bare W(110), (cyclopentadienyl)tris(dimethylamido)hafnium adsorbed on a full inhibitor layer of CF3COOH (bound by CF3COOH → C2OF3* + O* + ½ H2; 3.4 per nm²), 1.48 nm² cell | r2SCAN+rVV10 (remark: the adsorbed precursor is ionized, so this holds only at about one per cell) | nearest-neighbor distance from the molecule's H to surface W: 2.94 Å | vertical distance of the precursor's Hf above the undisturbed layer's highest heavy atom: 2.2 Å | sum of the Bader net atomic charges over the adsorbed molecule: 0.48 e